Computed values

HSE06 hybrid DFT gives MnInBrCl2 in P21/m a calculated minimum direct energy gap of 3.76 eV.